Calculated properties

Q: What does r2SCAN give for barium strontium titanium oxide (Ba$_2$SrTi$_3$O$_9$) (Pmm2) (+1% axial strain along [100] at fixed cross-section)?
A: The energy relative to the unstrained cell is 1.004 meV/atom and the uniaxial stress, positive in tension is 2.991 GPa.

Q: What does rigid-ion Morse (force field) give for strontium calcium titanium oxide (SrCaTiO$_4$) (I4mm) (biaxially strained by -1% in the (001) plane)?
A: The energy relative to the unstrained cell is 1.767 meV/atom and the mean in-plane stress, positive in tension is -2.204 GPa.

Q: What does PET-OMat-S (machine-learned potential) give for perovskite cesium cadmium fluoride (biaxially strained by +2% in the (001) plane)?
A: The energy relative to the unstrained cell is 4.464 meV/atom and the mean in-plane stress, positive in tension is 1.804 GPa.

Task: estimate the GFN1-xTB (tight binding) result for In$_3$PAs$_2$ (I$\bar{4}$m2) (ε$_{biax}$ = +3% in the (001) plane, all other strains zero).
Answer: energy relative to the unstrained cell 17.45 meV/atom and mean in-plane stress, positive in tension 3.161 GPa

Task: estimate the MEAM (force field) result for 3C-aluminum nitride (biaxially strained by -2% in the (111) plane).
Answer: energy relative to the unstrained cell 10.46 meV/atom and mean in-plane stress, positive in tension -8.313 GPa

Q: What does GFN1-xTB (tight binding) give for tantalum tungsten titanium carbide (TaWTi$_6$C$_8$) (P2/m) (-2.25% axial strain in the [010] direction)?
A: The energy relative to the unstrained cell is 5.985 meV/atom and the uniaxial stress, positive in tension is -9.399 GPa.

Task: estimate the PBE result for monoclinic WO3 (P21/c) (+4.5% biaxial strain in the (001) plane, other dimensions held).
Answer: energy relative to the unstrained cell 43.76 meV/atom and mean in-plane stress, positive in tension 8.936 GPa

Task: estimate the PET-MAD-S 1.6 (machine-learned potential) result for ordered Al0.5In0.5GaO3 (No. 164) ((0001)-plane biaxial strain: -1%).
Answer: energy relative to the unstrained cell 3.049 meV/atom and mean in-plane stress, positive in tension -4.690 GPa

Q: What does PET-OMAD-S (machine-learned potential) give for Au$_5$Ag intermetallic (P2/m) (biaxially strained by +2.4% in the (001) plane)?
A: The energy relative to the unstrained cell is 7.934 meV/atom and the mean in-plane stress, positive in tension is 3.035 GPa.

Task: estimate the PET-OMat-S (machine-learned potential) result for hafnium zirconium nitride (HfZr$_5$N$_6$) (Pmmm) (under +5.4% shear between [010] and [100]).
Answer: energy relative to the unstrained cell 11.35 meV/atom and shear stress 5.745 GPa

Q: What does MACE-MPA-0 (machine-learned potential) give for Ag$_2$H$_2$OSe (Pm) (under +4.5% shear between [010] and [100])?
A: The energy relative to the unstrained cell is 0.552 meV/atom and the shear stress is 0.227 GPa.

Task: estimate the CHGNet 0.3.0+D3(BJ) (machine-learned potential) result for silica (C2) (biaxially strained by -2% in the (001) plane).
Answer: energy relative to the unstrained cell 4.181 meV/atom and mean in-plane stress, positive in tension -1.969 GPa

Q: What does LDA give for SnGe5 (C2/m) (-1% biaxial strain in the (001) plane)?
A: The energy relative to the unstrained cell is 2.063 meV/atom and the mean in-plane stress, positive in tension is -1.425 GPa.

Task: estimate the PBEsol result for ZrHfSrBaO$_6$ (R$\bar{3}$m) (-1% axial strain in the [1$\bar{1}$00] direction).
Answer: energy relative to the unstrained cell 1.046 meV/atom and uniaxial stress, positive in tension -2.451 GPa

Task: estimate the SevenNet-l3i5 (machine-learned potential) result for Au4CeSi2 (Cmmm) ((100)-plane biaxial strain: +3%).
Answer: energy relative to the unstrained cell 9.842 meV/atom and mean in-plane stress, positive in tension 2.693 GPa

Task: estimate the r2SCAN result for a two-dimensional structure of TiHfS$_2$Se$_2$ (+1% uniaxial strain along the shortest lattice vector).
Answer: energy relative to the unstrained cell 0.801 meV/atom and uniaxial stress, positive in tension 0.770 N/m

Task: estimate the PW91 result for Al$_3$P$_2$As (P3m1) (biaxially strained by -1.2% in the (0001) plane).
Answer: energy relative to the unstrained cell 3.472 meV/atom and mean in-plane stress, positive in tension -2.169 GPa

Q: What does r2SCAN give for monoclinic barium bismuthate (C2/m) (under +1.12% shear between [100] and [010])?
A: The energy relative to the unstrained cell is 0.236 meV/atom and the shear stress is 0.345 GPa.

Task: estimate the PBE result for GeSi$_2$O$_6$ (C2) (+0.75% axial strain in the [001] direction).
Answer: energy relative to the unstrained cell 0.121 meV/atom and uniaxial stress, positive in tension 0.639 GPa

Q: What does PBEsol give for beta-silicon nitride (biaxially strained by +1.6% in the (0001) plane)?
A: The energy relative to the unstrained cell is 8.903 meV/atom and the mean in-plane stress, positive in tension is 8.540 GPa.

Task: estimate the PET-OMat-S (machine-learned potential) result for hafnium zirconium titanium nitride (HfZr$_2$TiN$_4$) (Pmm2) (+2% axial strain in the [100] direction).
Answer: energy relative to the unstrained cell 5.444 meV/atom and uniaxial stress, positive in tension 7.486 GPa

Task: estimate the MACE-MPA-0 (machine-learned potential) result for NbTaLuLaO$_8$ (P2) (biaxially strained by +1% in the (010) plane).
Answer: energy relative to the unstrained cell 2.244 meV/atom and mean in-plane stress, positive in tension 2.704 GPa

Q: What does SevenNet-l3i5 (machine-learned potential) give for potassium lanthanum zirconium oxide (KLaZr$_2$O$_6$) (I$\bar{4}$2m) (ε$_{biax}$ = -3.6% in the (001) plane, all other strains zero)?
A: The energy relative to the unstrained cell is 39.87 meV/atom and the mean in-plane stress, positive in tension is -13.11 GPa.

Task: estimate the SevenNet-l3i5 (machine-learned potential) result for Ni$_6$Ir$_2$GeSi$_7$ (Pm) (biaxially strained by -0.5% in the (001) plane).
Answer: energy relative to the unstrained cell 0.379 meV/atom and mean in-plane stress, positive in tension -0.956 GPa